Relaxed structures from a DFT study of Ir on Si's site at the perfect 60° dislocation in Si (Fd-3m)

They can include metastable forms and reference structures, such as a clean host or a free molecule. Learned potentials proposed many of the starting structures, and made any amorphous part.

The defect in the dipole's cell (IrSi575, charge -1), relaxed in r2SCAN:
576
Lattice="18.2425 -18.9558 -1.0481 21.6862 18.9558 0.6063 0 0 15.3992" pbc="T T T"
Si 23.838 -0.394 -0.208
Si 25.983 0.449 -0.237
Si 17.626 -2.757 -0.066
Si 19.835 -16.199 0.023
Si 22.118 -15.402 0.031
Si 20.053 -6.717 0.049
Si 22.263 -5.919 0.043
Si 15.477 -3.594 0.007
Si 22.109 -3.553 -0.045
Si 24.318 -2.732 -0.035
Si 15.494 -15.423 0.083
Si 15.648 -13.075 0.15
Si 22.282 -13.032 0.077
Si 24.554 -12.266 0.112
Si 17.852 -12.245 0.098
Si 17.897 -9.886 0.113
Si 24.6 -9.869 0.106
Si 20.107 -9.081 0.084
Si 26.848 -6.636 0.109
Si 15.643 -5.946 0.091
Si 29.105 -3.283 0.107
Si 11.298 -3.181 0.147
Si 13.544 -9.146 0.187
Si 26.854 -9.063 0.159
Si 13.502 -6.83 0.153
Si 29.1 -5.738 0.166
Si 31.552 -2.601 0.317
Si 10.89 -0.932 0.335
Si 11.345 -9.875 0.359
Si 32.264 -0.294 0.375
Si 9.13 -6.148 0.49
Si 38.809 -0.417 0.524
Si 34.536 0.409 0.53
Si 6.916 -6.795 0.613
Si 9.144 -3.862 0.593
Si 34.963 2.746 0.74
Si 4.994 -2.763 0.766
Si 30.811 3.854 0.944
Si 33.032 6.779 0.902
Si 5.434 -0.422 0.977
Si 7.708 0.307 1.043
Si 1.156 0.413 0.987
Si 30.818 6.135 1.031
Si 29.094 0.895 1.087
Si 8.402 2.618 1.136
Si 28.604 9.855 1.154
Si 28.658 3.14 1.311
Si 10.844 3.295 1.339
Si 10.845 5.752 1.291
Si 26.443 6.815 1.322
Si 13.089 9.078 1.3
Si 26.401 9.132 1.304
Si 15.378 12.301 1.334
Si 24.306 13.065 1.35
Si 17.678 5.923 1.422
Si 24.298 5.938 1.388
Si 13.097 6.648 1.35
Si 19.891 6.718 1.423
Si 19.837 9.082 1.393
Si 15.34 9.896 1.353
Si 22.052 9.881 1.373
Si 22.096 12.241 1.394
Si 17.659 13.045 1.402
Si 17.82 15.415 1.443
Si 24.456 15.417 1.421
Si 15.623 2.732 1.488
Si 22.306 2.753 1.528
Si 17.831 3.556 1.505
Si 24.456 3.585 1.46
Si 20.113 16.198 1.475
Si 13.972 -0.455 1.672
Si 20.534 -0.409 1.707
Si 27.209 -0.285 1.706
Si 16.11 0.393 1.654
Si 22.709 0.409 1.701
Si 18.755 -3.565 1.875
Si 25.545 -3.49 1.924
Si 14.375 -2.806 1.927
Si 20.938 -2.756 1.857
Si 16.528 -16.234 1.985
Si 18.764 -15.398 1.958
Si 18.936 -13.038 2.012
Si 21.174 -12.237 2.002
Si 21.224 -9.868 2.008
Si 16.799 -9.096 2.043
Si 23.461 -9.076 2.02
Si 16.74 -6.743 2.016
Si 23.423 -6.695 1.979
Si 18.923 -5.926 1.966
Si 25.656 -5.876 2.01
Si 27.787 -2.603 1.968
Si 14.582 -12.261 2.081
Si 14.616 -9.925 2.106
Si 27.977 -9.914 2.103
Si 30.23 -6.607 2.116
Si 12.436 -6.19 2.131
Si 12.364 -3.908 2.052
Si 32.52 -5.866 2.224
Si 31.211 0.716 2.206
Si 10.239 -9.165 2.322
Si 32.637 -3.482 2.25
Si 34.986 -2.751 2.341
Si 10.232 -6.866 2.378
Si 35.51 -0.423 2.454
Si 37.778 0.384 2.467
Si 5.874 -5.988 2.572
Si 8.125 -2.958 2.555
Si 5.942 -3.656 2.662
Si 33.964 3.615 2.683
Si 10.844 -0.9 2.781
Si 31.763 2.928 2.802
Si 34.063 5.945 2.793
Si 2.192 -0.4 2.912
Si 4.481 0.399 2.947
Si 8.565 -0.674 2.965
Si 4.958 2.739 3.004
Si 29.724 6.823 3.004
Si 7.303 3.465 3.065
Si 7.425 5.858 3.094
Si 29.702 9.123 3.057
Si 27.553 6.049 3.227
Si 9.712 6.605 3.193
Si 11.964 9.914 3.208
Si 25.315 9.932 3.226
Si 12.151 2.628 3.319
Si 27.641 3.725 3.323
Si 14.288 5.887 3.296
Si 16.521 6.707 3.332
Si 23.197 6.73 3.315
Si 16.479 9.091 3.29
Si 23.14 9.084 3.294
Si 18.72 9.873 3.317
Si 18.767 12.243 3.325
Si 25.346 12.258 3.263
Si 21.012 13.035 3.329
Si 25.555 2.798 3.4
Si 14.397 3.502 3.377
Si 21.178 3.565 3.437
Si 21.009 5.924 3.356
Si 21.184 15.396 3.39
Si 23.432 16.218 3.376
Si 12.688 0.307 3.501
Si 18.993 2.757 3.452
Si 17.216 -0.42 3.62
Si 23.909 -0.391 3.644
Si 19.378 0.406 3.604
Si 26.074 0.482 3.618
Si 22.105 -3.552 3.803
Si 17.633 -2.764 3.79
Si 24.319 -2.737 3.817
Si 19.822 -16.198 3.874
Si 15.469 -15.433 3.918
Si 22.106 -15.398 3.88
Si 22.276 -13.031 3.926
Si 17.844 -12.253 3.945
Si 20.103 -9.085 3.932
Si 20.05 -6.719 3.896
Si 15.641 -5.957 3.946
Si 22.262 -5.92 3.89
Si 15.487 -3.601 3.852
Si 11.22 -3.002 3.863
Si 15.635 -13.079 3.986
Si 24.548 -12.265 3.96
Si 17.891 -9.892 3.961
Si 24.595 -9.872 3.954
Si 26.85 -9.07 4.008
Si 26.839 -6.645 3.958
Si 29.089 -5.757 4.013
Si 29.078 -3.308 3.951
Si 13.547 -9.186 4.065
Si 13.514 -6.876 4.057
Si 32.068 -0.312 4.141
Si 11.343 -9.911 4.212
Si 31.504 -2.642 4.157
Si 9.139 -6.104 4.331
Si 34.405 0.408 4.336
Si 9.136 -3.805 4.419
Si 38.798 -0.426 4.385
Si 6.934 -6.793 4.47
Si 5.016 -2.757 4.631
Si 34.926 2.732 4.574
Si 1.13 0.417 4.831
Si 30.819 3.772 4.818
Si 33.023 6.737 4.757
Si 5.534 -0.43 4.87
Si 30.813 6.067 4.889
Si 7.879 0.286 4.983
Si 8.436 2.624 4.997
Si 28.621 9.844 5.026
Si 10.851 5.753 5.146
Si 26.436 6.854 5.125
Si 26.4 9.162 5.128
Si 10.859 3.301 5.199
Si 24.305 5.943 5.236
Si 13.1 6.645 5.203
Si 13.089 9.071 5.155
Si 19.834 9.083 5.247
Si 15.346 9.869 5.213
Si 22.049 9.882 5.226
Si 22.094 12.244 5.249
Si 15.392 12.259 5.205
Si 24.309 13.06 5.214
Si 15.612 2.731 5.335
Si 28.701 3.021 5.278
Si 24.46 3.588 5.322
Si 17.672 5.923 5.275
Si 19.888 6.716 5.277
Si 17.665 13.025 5.259
Si 17.828 15.392 5.31
Si 24.47 15.416 5.288
Si 20.113 16.188 5.327
Si 22.307 2.759 5.374
Si 17.825 3.552 5.356
Si 13.842 -0.502 5.496
Si 20.538 -0.411 5.536
Si 16.008 0.38 5.491
Si 22.698 0.412 5.516
Si 27.19 -0.34 5.602
Si 18.758 -3.571 5.728
Si 20.939 -2.759 5.707
Si 16.497 -16.234 5.833
Si 18.744 -15.405 5.808
Si 23.413 -6.705 5.83
Si 18.928 -5.931 5.818
Si 12.292 -3.746 5.815
Si 25.53 -3.509 5.777
Si 14.376 -2.813 5.765
Si 27.776 -2.645 5.825
Si 18.925 -13.044 5.862
Si 14.593 -12.288 5.937
Si 21.166 -12.244 5.854
Si 21.217 -9.874 5.859
Si 16.8 -9.101 5.895
Si 23.455 -9.085 5.871
Si 16.745 -6.745 5.866
Si 12.387 -6.073 5.948
Si 25.646 -5.891 5.864
Si 14.629 -9.961 5.966
Si 27.976 -9.912 5.954
Si 30.226 -6.607 5.97
Si 32.517 -5.87 6.07
Si 32.632 -3.487 6.093
Si 31.334 0.633 6.128
Si 10.245 -9.161 6.162
Si 10.221 -6.856 6.217
Si 34.976 -2.752 6.189
Si 29.04 0.888 6.231
Si 35.431 -0.412 6.278
Si 37.73 0.386 6.304
Si 5.887 -5.972 6.419
Si 8.186 -2.956 6.428
Si 5.984 -3.64 6.521
Si 33.989 3.599 6.549
Si 34.073 5.928 6.649
Si 2.158 -0.393 6.746
Si 31.809 2.877 6.684
Si 4.433 0.412 6.759
Si 4.954 2.744 6.844
Si 8.769 -0.731 6.922
Si 7.301 3.479 6.904
Si 7.422 5.867 6.939
Si 29.756 6.74 6.894
Si 29.729 9.065 6.921
Si 9.711 6.61 7.042
Si 27.589 3.902 7.121
Si 27.511 6.176 7.056
Si 23.144 9.085 7.144
Si 11.963 9.915 7.06
Si 25.332 9.902 7.089
Si 25.364 12.24 7.119
Si 12.154 2.596 7.179
Si 25.575 2.789 7.246
Si 14.394 3.491 7.231
Si 14.284 5.878 7.152
Si 21.017 5.921 7.206
Si 16.517 6.702 7.19
Si 23.204 6.731 7.165
Si 16.476 9.085 7.155
Si 18.716 9.871 7.173
Si 18.763 12.24 7.188
Si 21.006 13.034 7.184
Si 21.174 15.395 7.246
Si 23.414 16.224 7.221
Si 18.995 2.754 7.301
Si 21.182 3.559 7.289
Si 17.218 -0.417 7.438
Si 12.751 0.28 7.425
Si 19.393 0.404 7.439
Si 25.917 0.426 7.443
Si 23.784 -0.407 7.482
Si 17.624 -2.762 7.634
Si 19.821 -16.201 7.72
Si 22.109 -15.405 7.729
Si 20.047 -6.725 7.749
Si 22.257 -5.926 7.743
Si 15.475 -3.602 7.707
Si 22.1 -3.56 7.654
Si 24.306 -2.739 7.668
Si 15.465 -15.441 7.789
Si 22.277 -13.035 7.775
Si 17.84 -12.256 7.798
Si 24.55 -12.27 7.812
Si 17.889 -9.896 7.813
Si 24.595 -9.874 7.806
Si 20.1 -9.088 7.784
Si 26.839 -6.646 7.811
Si 15.638 -5.957 7.79
Si 29.078 -3.304 7.812
Si 11.299 -3.183 7.847
Si 15.633 -13.09 7.85
Si 13.536 -9.17 7.887
Si 26.85 -9.071 7.86
Si 13.498 -6.848 7.853
Si 29.089 -5.754 7.871
Si 31.523 -2.671 8.017
Si 10.893 -0.934 8.033
Si 32.179 -0.37 8.033
Si 11.337 -9.91 8.056
Si 9.13 -6.15 8.19
Si 38.758 -0.412 8.241
Si 34.449 0.394 8.248
Si 6.92 -6.805 8.311
Si 9.145 -3.863 8.293
Si 4.992 -2.755 8.462
Si 34.924 2.724 8.456
Si 28.873 0.923 8.61
Si 33.029 6.735 8.604
Si 5.436 -0.417 8.676
Si 7.711 0.308 8.743
Si 1.124 0.414 8.69
Si 8.403 2.619 8.836
Si 30.906 3.57 8.795
Si 30.871 5.927 8.779
Si 28.61 9.841 8.853
Si 28.654 3.161 9.025
Si 10.844 3.295 9.04
Si 10.845 5.751 8.992
Si 26.45 6.806 9.039
Si 13.087 9.076 9.008
Si 26.405 9.124 9.011
Si 17.677 5.922 9.125
Si 24.303 5.933 9.09
Si 13.096 6.647 9.053
Si 19.89 6.717 9.124
Si 19.835 9.081 9.096
Si 15.34 9.89 9.071
Si 22.049 9.88 9.074
Si 22.094 12.241 9.096
Si 15.377 12.293 9.074
Si 17.656 13.044 9.114
Si 24.304 13.064 9.052
Si 24.457 15.416 9.122
Si 15.623 2.73 9.188
Si 22.312 2.751 9.229
Si 17.831 3.554 9.206
Si 24.466 3.58 9.163
Si 17.814 15.415 9.176
Si 20.104 16.199 9.182
Si 13.975 -0.457 9.372
Si 20.534 -0.41 9.414
Si 27.114 -0.324 9.389
Si 16.112 0.391 9.356
Si 22.71 0.407 9.415
Si 18.754 -3.568 9.575
Si 25.542 -3.495 9.624
Si 14.375 -2.809 9.626
Si 20.937 -2.758 9.559
Si 16.518 -16.232 9.691
Si 18.756 -15.399 9.655
Si 18.933 -13.038 9.711
Si 21.172 -12.238 9.701
Si 21.223 -9.87 9.708
Si 16.792 -9.105 9.744
Si 23.459 -9.078 9.72
Si 16.736 -6.75 9.715
Si 23.42 -6.698 9.679
Si 18.92 -5.93 9.666
Si 25.652 -5.879 9.713
Si 27.782 -2.61 9.685
Si 30.836 0.486 9.74
Si 14.571 -12.283 9.788
Si 14.609 -9.943 9.807
Si 27.977 -9.91 9.805
Si 30.224 -6.595 9.83
Si 12.436 -6.196 9.829
Si 12.365 -3.912 9.75
Si 32.501 -5.818 9.946
Si 10.241 -9.176 10.016
Si 32.602 -3.413 10.011
Si 10.231 -6.874 10.074
Si 34.956 -2.727 10.055
Si 35.397 -0.391 10.217
Si 37.708 0.395 10.185
Si 5.87 -5.977 10.258
Si 8.126 -2.956 10.252
Si 5.941 -3.648 10.354
Si 33.932 3.568 10.418
Si 10.847 -0.901 10.478
Si 34.049 5.904 10.5
Si 2.186 -0.397 10.604
Si 4.478 0.402 10.642
Si 8.569 -0.673 10.663
Si 4.956 2.74 10.7
Si 29.747 6.776 10.685
Si 29.712 9.088 10.74
Si 31.844 2.551 10.777
Si 7.302 3.466 10.762
Si 7.424 5.859 10.793
Si 27.57 6.019 10.937
Si 9.712 6.608 10.893
Si 11.963 9.923 10.912
Si 25.315 9.929 10.927
Si 12.151 2.628 11.019
Si 14.287 5.886 10.998
Si 16.52 6.706 11.036
Si 23.196 6.727 11.013
Si 16.479 9.09 11.002
Si 23.14 9.082 10.992
Si 18.719 9.874 11.02
Si 18.767 12.244 11.034
Si 25.347 12.255 10.962
Si 21.011 13.036 11.031
Si 25.563 2.794 11.106
Si 14.397 3.502 11.077
Si 21.178 3.562 11.135
Si 27.663 3.691 11.065
Si 21.009 5.921 11.055
Si 21.183 15.398 11.093
Si 23.43 16.22 11.075
Si 12.689 0.307 11.2
Si 18.994 2.754 11.151
Si 17.22 -0.42 11.324
Si 19.383 0.405 11.311
Si 23.93 -0.387 11.361
Si 26.1 0.488 11.351
Si 22.111 -3.547 11.504
Si 17.634 -2.764 11.491
Si 24.326 -2.734 11.521
Si 19.825 -16.196 11.568
Si 15.507 -15.389 11.629
Si 22.109 -15.396 11.577
Si 22.278 -13.028 11.624
Si 17.86 -12.233 11.646
Si 20.11 -9.076 11.631
Si 20.055 -6.713 11.595
Si 15.641 -5.957 11.645
Si 22.266 -5.914 11.591
Si 15.488 -3.601 11.552
Si 11.221 -3.003 11.56
Ir 32.06 0.085 11.622
Si 15.657 -13.05 11.693
Si 24.551 -12.261 11.659
Si 17.9 -9.878 11.662
Si 24.599 -9.866 11.654
Si 26.853 -9.058 11.708
Si 26.85 -6.629 11.659
Si 29.093 -5.709 11.716
Si 29.142 -3.244 11.652
Si 13.548 -9.186 11.764
Si 13.515 -6.875 11.756
Si 31.521 -2.272 11.836
Si 11.344 -9.912 11.909
Si 9.139 -6.105 12.025
Si 6.929 -6.778 12.149
Si 9.137 -3.805 12.116
Si 38.794 -0.419 12.071
Si 34.31 0.504 12.145
Si 5.017 -2.756 12.327
Si 34.997 2.775 12.305
Si 1.127 0.42 12.52
Si 30.83 3.765 12.545
Si 33.027 6.737 12.457
Si 5.536 -0.428 12.564
Si 30.821 6.06 12.587
Si 7.881 0.287 12.679
Si 8.436 2.625 12.696
Si 28.613 9.865 12.687
Si 10.851 5.756 12.846
Si 26.441 6.84 12.824
Si 26.403 9.153 12.825
Si 10.859 3.303 12.897
Si 24.305 5.941 12.932
Si 13.1 6.65 12.903
Si 13.089 9.078 12.855
Si 19.835 9.081 12.946
Si 15.341 9.889 12.915
Si 22.05 9.881 12.923
Si 22.097 12.243 12.946
Si 15.381 12.287 12.912
Si 24.31 13.063 12.911
Si 15.612 2.731 13.035
Si 28.74 2.955 13.015
Si 24.453 3.586 13.019
Si 17.673 5.919 12.975
Si 19.887 6.715 12.975
Si 17.658 13.041 12.959
Si 17.817 15.409 13.011
Si 24.472 15.418 12.984
Si 20.106 16.195 13.025
Si 22.304 2.757 13.073
Si 17.826 3.549 13.055
Si 13.841 -0.501 13.195
Si 20.553 -0.408 13.244
Si 16.006 0.381 13.19
Si 22.718 0.413 13.23
Si 27.287 -0.304 13.34
Si 18.762 -3.566 13.429
Si 20.944 -2.756 13.409
Si 16.53 -16.222 13.532
Si 18.767 -15.397 13.51
Si 23.421 -6.696 13.53
Si 18.933 -5.924 13.517
Si 12.292 -3.741 13.514
Si 25.551 -3.494 13.477
Si 14.377 -2.81 13.464
Si 27.798 -2.627 13.516
Si 18.937 -13.036 13.562
Si 14.605 -12.265 13.641
Si 21.175 -12.237 13.554
Si 21.224 -9.867 13.558
Si 16.808 -9.089 13.595
Si 23.461 -9.077 13.57
Si 16.75 -6.736 13.566
Si 12.388 -6.066 13.645
Si 25.654 -5.878 13.562
Si 14.637 -9.942 13.668
Si 27.98 -9.902 13.651
Si 30.231 -6.582 13.659
Si 32.603 -3.362 13.731
Si 32.503 -5.785 13.751
Si 31.517 0.649 13.776
Si 10.244 -9.151 13.856
Si 10.223 -6.848 13.913
Si 34.967 -2.705 13.878
Si 35.493 -0.373 13.957
Si 37.772 0.4 14.005
Si 29.197 0.844 14.028
Si 5.888 -5.973 14.112
Si 8.187 -2.957 14.125
Si 5.984 -3.64 14.217
Si 34.007 3.647 14.254
Si 2.166 -0.393 14.433
Si 31.83 2.923 14.418
Si 34.085 5.963 14.359
Si 4.439 0.41 14.453
Si 4.956 2.744 14.542
Si 29.721 6.833 14.533
Si 8.767 -0.731 14.62
Si 7.303 3.481 14.603
Si 7.424 5.87 14.638
Si 29.707 9.134 14.589
Si 9.712 6.616 14.741
Si 27.588 3.869 14.813
Si 14.284 5.879 14.849
Si 27.516 6.154 14.752
Si 16.477 9.085 14.846
Si 23.145 9.086 14.841
Si 11.966 9.933 14.757
Si 25.332 9.906 14.781
Si 25.365 12.243 14.814
Si 12.153 2.597 14.878
Si 25.565 2.795 14.944
Si 14.394 3.492 14.93
Si 21.016 5.921 14.904
Si 16.517 6.702 14.886
Si 23.204 6.732 14.861
Si 18.718 9.871 14.869
Si 18.765 12.24 14.879
Si 21.008 13.033 14.879
Si 21.177 15.395 14.937
Si 23.417 16.225 14.917
Si 18.995 2.755 15
Si 21.179 3.561 14.986
Si 17.217 -0.415 15.137
Si 12.748 0.28 15.124
Si 19.392 0.406 15.137
